Calculated properties

Task: estimate the HSE06 hybrid DFT result for Bi2Si2O7 (C2/m).
Answer: lattice constant a 7.069 Å, lattice constant b 9.346 Å, lattice constant c 4.715 Å, density 6.351 g/cm³, mean distance to the nearest neighbour 1.749 Å and β of the conventional cell 100.3 °

Measurements on Ag3Sn (Pmmn) find a band gap of 0 eV (a metal, no gap).
Task: estimate the HSE06 hybrid DFT result for Ag3Sn (P6_3/mmc).
Answer: computed band gap 0.00 eV

Q: What does PBEsol+DMFT give for a neutral Fe vacancy in FeZrF6 (Fm-3m) (32-atom cell) (remark: doubtful: the run may have ended in a false, metastable or unconverged electronic or spin state)?
A: The largest lasting moment of a d shell in the paramagnet is 4.851 μB and the largest instantaneous moment of a d shell is 4.865 μB.

Q: What does DFT (PBEsol) give for a neutral Ru-on-Nb antisite defect in TiNb2Ru6Al3 (I4/mmm) (simulation box of 24 atoms)?
A: The density of states within about 0.4 eV of the Fermi level is 0.523 states/eV per atom.

Task: estimate the PET-OMat-S+D3(BJ) (machine-learned potential) result for Pb substituting for Ga (site 4 of 4) in In2Ga4P5Sb (Cm) (1 in 12).
Answer: substitution energy 1.67 eV

Q: What does r2SCAN+SOC give for Pb incorporated on the As sublattice (3-fold site) in MoNiAs (P-62m) (1 out of 9)?
A: The density of states within about 0.4 eV of the Fermi level is 0.694 states/eV per atom.

Task: estimate the DFT (PBEsol) result for PtPd2Te3Se3 (P3m1).
Answer: density of states within about 0.2 eV of the Fermi level 0.452 states/eV per atom

Q: What does HSE06 hybrid DFT give for Hf3ZrO8 (Amm2)?
A: The computed widest gap near the Fermi level is 6.116 eV and the computed gap between filled and empty levels is 6.116 eV.

Task: estimate the r2SCAN meta-GGA result for LaNi2Zn5 (Immm).
Answer: volume 16.3 Å³/atom

Task: estimate the optPBE-vdW result for La6Ag5Al (010) (Cmmm) (8.0-Å-thick slab).
Answer: computed band gap 0.00 eV

Q: What does r2SCAN meta-GGA give for MnFe2Si (Fm-3m)?
A: The computed band gap is 0.00 eV.

Q: What does r2SCAN meta-GGA give for alpha-tungsten diphosphide (010) (9.4-Å-thick slab)?
A: The mean distance to the nearest neighbour is 2.384 Å, the distance between the film's outermost nuclei is 8.098 Å and the shortest distance between two atoms is 2.203 Å.

Q: What does DD-PBE0 give for Re substituting for Ru in Na4RuH6 (R-3c) (1 in 4) (remark: doubtful)?
A: The computed widest gap near the Fermi level is 2.659 eV.

Q: What does mBEEF give for Y6Sc6ON11 (P-1) (close pair) (remark: doubtful: it includes the strain energy of another functional's geometry)?
A: The interaction energy of the pair (negative for attraction) is 0.274 eV.

Task: estimate the DFT (PBEsol) result for YCuP (P-6m2).
Answer: lowest optical phonon at the zone centre (negative if imaginary) 146.9 cm⁻¹

Q: What does DFT (PBEsol) give for a neutral P vacancy in Ga3PSb2 (P3m1) (simulation box of 24 atoms)?
A: The density of states within about 0.4 eV of the Fermi level is 0.285 states/eV per atom.